HSE06 run on Cd3ZnTe4 (I-42m) finished: computed direct band gap = 1.64 eV
r2SCAN+rVV10 run on PtSbS (P213) finished: shear elastic modulus = 42 GPa, Young's modulus = 112 GPa
r2SCAN, of the electrons alone, at long wavelengths run on Hf3SnO8 (P2) finished: Δn = 0.069, index of refraction = 2.077
r2SCAN run on Na2BrCl (P4/mmm) finished: shear elastic modulus = 15 GPa, Young's modulus = 37 GPa